First-principles data

A Bi monovacancy (V_Bi) in Bi3SbTe6 [P2_1/m] (at (0.42, 0.25, 0.86) on a 2e lattice site) was studied in r2SCAN+rVV10 with HSE06 band edges (remark: further charges may be stable), where its (3-/+) CTL above the VBM equals 0.45 eV and its (3-/+) CTL below the CBM equals 0.49 eV.